amorphous gallium-zinc oxide (1:1 Ga:Zn), Zn atom (with a share of the trapped electrons; neighbours O at 1.92, 1.96 and 2.11 Å; nearest metal Ga at 2.42 Å; 2.41 Å from the defect) at interstitial H (charge -1; as a hydroxyl; nearest metals Zn at 2.4 Å, Zn at 2.5 Å, Ga at 2.6 Å, Ga at 2.7 Å and Zn at 2.7 Å) / r2SCAN ΔSCF (remark: not checked against measurements; a learned potential made the glass; metals trap two of the electrons; includes a lasting rearrangement of the glass; without the cell's charged background, about 0.2 eV higher per unit of positive charge) / Zn 2p binding energy relative to the average for zinc in the defect-free film: -0.39 eV
amorphous In-Zn oxide (In:Zn = 5:1), H on metal at interstitial H (charge -1) / LAK on r2SCAN geometries (remark: such values missed their lab check, which had only other elements; a learned potential made the glass; some sites aren't minima in HSE06; some sites include a lasting rearrangement of the glass; most sites probably have a lower form) / ²H quadrupole coupling e²qQ/h (C_Q), average magnitude over 30 sites: 0.054 MHz / lowest absolute value of C_Q(²H) across 30 sites: 0.028 MHz / largest ²H NMR quadrupolar coupling magnitude C_Q in a set of 30 sites: 0.102 MHz / standard deviation (1σ) of the magnitude of the ²H quadrupolar coupling constant C_Q over 30 sites: 0.017 MHz / size of the quadrupole coupling C_Q of ²H, mean over the 17 sites where it's bonded to 2 In: 0.057 MHz / size of the quadrupole coupling C_Q of ²H, mean over the 5 sites where it's bonded to 3 In: 0.050 MHz
Ge4 S3 Se1 in P-1, hafnium replacing germanium, ordered alloy phase, 2i site with 3 S in the first coordination shell, ⟨d⟩ = 2.44 Å, atoms exchanged with pure-element reservoirs / r2SCAN+rVV10 with HSE06 band edges (remark: not checked against measurements) / formation energy ΔEf with the Fermi level at the center of the bandgap: -1.33 eV / energetically most favorable charge state, Fermi level halfway between VBM and CBM: 2 e
c-BN, vacancy on the boron sublattice next to silicon replacing boron, charge -1, spin 1/2, about Cs symmetry, nucleus: N with 2 B at 1.47 Å and 1 Si at 1.62 Å, 2.64 Å from the atom with the most spin / DD-PBE0 on HSE06 geometries / isotropic ¹⁴N hfcc: 5.17 MHz / axial part b of the ¹⁴N hyperfine interaction (A∥ = a_iso + 2b): 1.89 MHz / CQ(¹⁴N): -2.50 MHz / integrated spin magnetization in the atom's Voronoi volume: 0.031 electrons
wurtzite BeO in P6_3mc, boron replacing beryllium, C1 geometry, q = -3 / DFT (r2SCAN) / d(B–O) at the defect: 1.373 Å / net spin magnetic moment: 0 μB
β-Ga2O3, hydrogen in an interstitial position next to beryllium replacing gallium, charge +1, spin 1/2, on the Ga site with 4 O at a mean 1.84 Å, about C1 symmetry, nucleus: Ga with 4 O at 1.82 to 1.87 Å, 3.36 Å from the atom with the most spin / DD-PBE0 on HSE06 geometries / ⁶⁹Ga quadrupole coupling constant: 21.7 MHz / integrated spin magnetization in the atom's Voronoi volume: -0.002 electrons
IrO2 in P42/mnm, Zn on O's site, rich limits set by the pure elements or spontaneous vacancies, ignoring other compounds / PBEsol on r2SCAN geometries (remark: not checked against measurements) / heat of solution of bulk zinc at the Ir-rich limit: 3.17 eV / heat of solution of bulk zinc at the O-rich limit: 4.50 eV
gaseous Mg(NH2)(OtBu), name: amido(tert-butoxo)magnesium / binary-encounter-Bethe (BEB) theory on G0W0 levels//ωB97X-D3(BJ) (remark: not checked against measurements) / total electron ionization cross section at 10 eV: 0.257 Å² / total electron ionization cross section at 12 eV: 1.01 Å² / total electron ionization cross section at 15 eV: 3.09 Å² / total electron ionization cross section at 20 eV: 7.55 Å² / total electron ionization cross section at 30 eV: 13.7 Å² / total electron ionization cross section at 50 eV: 18.6 Å²